Computed values

crystal & space group & case & theory & remark & result \\
\hline
gaseous Cu(vtms)⁻ & - & singlet, in loosely held pieces, anion of: (vinyltrimethylsilane)copper & ωB97X-D3(BJ) & - & zero-point energy 4.195 eV \\
bare Mo(110) & - & reaction Mo(NMe2)4 → Mo(NMe2)3* + NMe2* (Mo(NMe2)4 = tetrakis(dimethylamido)molybdenum) at a full inhibitor layer of butanethiol (bound by BuSH → C4H9S* + ½ H2; 5.9 per nm²), 1.54 nm² cell & optB88-vdW//r²SCAN+rVV10 & not checked against measurements; a surface atom is drawn up, over an unknown barrier; from a constrained structure, not a true saddle & apparent activation energy relative to the separated reactants 6.80 eV; activation barrier relative to the adsorbed state 7.44 eV; shift of the transition-state energy by the inhibitor, inhibited less uninhibited surface, each at its best site 10.63 eV \\
gas-phase reaction MoCl5 + C6H5OH → Mo(OC6H5)Cl4 + HCl & - & second reactant: a molecular model of a phenolic hydroxyl; surface modeled: an oxidised carbon mask, or a resist & ωB97X-D3(BJ) & - & bond length r(Mo–Cl) (reactant 1, reacting bond) 2.28 angstrom; Mayer bond order in reactant 1 of the Mo–Cl bond involved in the reaction 1.13; atomic charge of Mo in the first reactant from Hirshfeld population analysis 0.65 e; r(H-O) for the reacting bond of reactant 2 0.96 angstrom; Mayer bond order of the second reactant's reacting hydrogen–oxygen bond 0.96 \\
the reaction 3 RhCl(PF3)2(g) + 11/2 SiH4(g) → Rh3Si4(s) + 6 PF3(g) + 3/2 SiCl2(g) + 11 H2(g) & - & - & CCSD(T) with measured sublimation enthalpies and rev-vdW-DF2's formation energy of the solid & - & reaction enthalpy ΔH at T = 298 K -6.99 eV \\
decomposition of surface-bound NH$_2$N to surface-bound NH$_2$ and nitrogen adatom on Cu(111) & - & - & rev-vdW-DF2 & this method missed its lab check & E$_{TS}$ − E$_{IS}$, with the adsorbed reactant as initial state 1.28 eV \\
GaAs & F-43m & As vacancy at the coherent twin boundary on (111), a rotation twin, charge +1, relative to its site in the bulk on the polar fault's lower-energy side & PBEsol on rescaled r²SCAN geometries (VASP) & not checked against measurements; uncertain by about 0.005 eV from the potential step across the fault & segregation energy in a hexagonally stacked layer 1.2 Å from the fault centre towards the cation face -0.047 eV; relative energy of the site in a cubic-stacked layer 2.1 Å from the fault centre towards the anion-terminated face -0.052 eV \\
initially bare α-MoO3(010), after adsorbing 1.5 HF per nm² & - & reaction HF(g) → HF(surface, split or whole), 1.29 nm² cell & RPBE//r²SCAN+rVV10 & not checked against measurements; the slab may be too thin & average reaction energy from zero to this coverage -0.01 eV; average ΔE of reaction over the coverage range from 0.8 per nm² to the present coverage -0.15 eV \\
a-InGaZnO$_4$ (cooling rate 3 K/ps) & - & O atom (bonded to 1 In, 1 Ga and 1 Zn; 2.79 Å from the defect) at an O vacancy holding one H (charge +1; as H on metal; the missing O was bonded to 2 Ga and 1 Zn; nearest metals Ga at 1.8 Å, Ga at 2.0 Å, Zn at 2.7 Å, Zn at 2.9 Å and Zn at 3.2 Å) & LAK on r²SCAN geometries & such values missed their lab check; a learned potential made the glass & ¹⁷O quadrupole coupling C_Q (eQV_zz/h) -4.47 MHz \\
sigma-5 (310)[001] symmetric tilt grain boundary in fcc Al with Ti impurity & - & solute coverage of one atom per 1.01 nm² & RPBE & the same calculation in r2SCAN missed its lab check; may depend on the cell's size & minimum segregation energy over all sites, relative to a substitutional site in bulk Al (negative if bound) 0.06 eV \\
isolated neutral Na–Pb atom pair & - & lowest state identified, atoms colliding head-on, vs. initial relative kinetic energy & scalar-relativistic r²SCAN & not checked against measurements; lacks spin-orbit coupling, which matters here & distance of closest approach at 1 eV 2.081 angstrom; distance of closest approach at 3 eV 1.901 angstrom; distance of closest approach at 10 eV 1.612 angstrom; distance of closest approach at 30 eV 1.328 angstrom; distance of closest approach at 100 eV 1.043 angstrom \\
gas-phase dissociation Me2NNH2 → NMe2 + NH2 & - & parent molecule: 1,1-dimethylhydrazine & B2GP-PLYP-D3(BJ)//ωB97X-D3(BJ) & not checked against measurements & bond dissociation energy at 0 K 2.49 eV \\
cubic hafnium monocarbide & No. 225 & neutral Hf vacancy (VHf), defect reconstructed by off-site displacement of host C, elemental reference state for the missing Hf & r²SCAN+rVV10 on rescaled r²SCAN geometries & not checked against measurements & E$_f$ 9.5 eV \\
reaction Ti(N(CH3)2)(NH3)(Cp)* → Ti(NH3)(Cp)* + N(CH3)2* on N/Ti-terminated TiN(100) & - & - & rev-vdW-DF2 & this method puts whole depositions too far uphill & Δ$_r$E for separately adsorbed species 0.93 eV \\
c-silicon & - & Al–vacancy pair (VSi–AlSi), total spin moment of 0 μB in the +1 charge state and 1 μB in the 0 charge state & DD-r²SCAN & such barriers missed their lab check, and real ones can be far lower & Marcus-theory energy barrier to electron capture, initial charge +1 2.40 eV; classical barrier for hole capture at charge state 0 (configuration-coordinate diagram) 0.28 eV; non-radiative hole-capture barrier by Marcus theory, starting from charge state 0 0.03 eV \\
amorphous SiO$_2$ with 4.1 OH/nm² & - & reaction BuNH2 → C4H10N* + H* (by N-H scission, opening one of the surface's Si-O bonds; BuNH2 = butylamine), 1.45 nm² supercell, gas pressure 10 Pa & transition-state theory on rev-vdW-DF2//r²SCAN+rVV10 & this method missed its lab check on sticking probabilities; one patch of a glass that a learned potential made; the product can fall back, so it assumes a further step that takes 1 s; the slab has a lower form; with estimated vibrations & log10 of the net rate per site in s⁻¹ at 150 °C, ignoring competing reactions -10.8; log10 of the net rate per site in s⁻¹ at 250 °C, ignoring competing reactions -10.9; log10 of the net rate per site in s⁻¹ at 350 °C, ignoring competing reactions -11.5; log10 of the net rate per site in s⁻¹ at 450 °C, ignoring competing reactions -11.9 \\
monoclinic (P21/c) Hf0.5Zr0.5O2 with Dy on 6.25% of the cation sites and compensating vacancies on 1.56% of the O sites & - & stress-free, one quasi-random Hf15Zr15Dy2O63 cell & r2SCAN & - & ε$_r$^S (static, mean) 18.5; smallest principal component of the clamped static dielectric tensor 15.8; ε$_2$^S (static, ε$_1$^S ≤ ε$_2$^S ≤ ε$_3$^S, principal values) 19.1; largest principal static dielectric constant at fixed strain 20.7 \\